## RuAs [Pnma], (101) surface
RPBE results
adsorption energy of H by RPBE: -0.42 eV

## CdZn4Te5 [R3m]
r2SCAN+rVV10 results
magnetic moment: 0.0 μB per atom